titanium gallium antimonide Ti10Ga3Sb3 in Fmm2 by DFT (r2SCAN) → density 6.32 g/cm³, E_compound − E_competing phases 3 meV per atom, cohesive energy of the solid 4.52 eV per atom, DOS(E_F) 0.58 per eV per atom
Ca2AlCrO5 in Ima2 by r2SCAN+U → G-modulus 83 GPa, elastic modulus 210 GPa
barium ruthenium oxide BaRuO4 in P2_1/c by DFT (r2SCAN) → formation energy per atom -1.81 eV per atom
Mn6Si2B in P-62m, (10-10) surface by DFT (r2SCAN) → vacuum work function 4.14 eV